unsupported (011) nanosheet comprising 8 cationic layers of orthorhombic Pca21-ZrO<sub>2</sub>, polar axis c, bare by r2SCAN+rVV10 (remark: not checked against measurements) → energy of the parent bulk crystal relative to the bulk monoclinic (P21/c) phase 34.8 meV per cation